Crystal & Space group & System & experimental value & Method & Remark & Result \\
\hline
SnCa$_{6}$O$_{8}$ & Fm-3m & - & - & CHGNet 0.3.0 (machine-learned potential) & - & volume 15 Å³ per atom \\
2H-WSe$_{2}$ & - & - & band gap = 1.2 eV (layer-type) & GW (G₀W₀@LDA) & doubtful & computed band gap 1.6 eV \\
SnHfSe$_{4}$ & - & 2D form & - & PET-MAD-S 1.6 (machine-learned potential) & without LO-TO splitting & highest zone-center phonon 243 cm⁻¹ \\
WMo2S6 & Cm & - & - & PBE+D3(BJ) & - & shortest distance from Mo to its first shell of neighbours 2.397 Å; longest distance from Mo to its first shell of neighbours 2.408 Å \\